r2SCAN+rVV10 gives Cu/Nb(2 ML)/Mo(110) (single adatom, pseudomorphic film) (remark: the added element's arrangement is assumed) a distance to the nearest Nb atom (at the easiest hop's saddle) of 2.53 Å, a height above the clean surface's outermost atom (at the easiest hop's saddle) of 2.06 Å, a Bader charge (at the easiest hop's saddle) of -0.39 e and a magnitude of its Hirshfeld spin moment (at the easiest hop's saddle) of 0.00 μB.